Computed values

r²SCAN+U+rVV10 predicts that CuNaO2 in Cmcm has a shear modulus of 27 GPa and a Young's modulus of 71 GPa.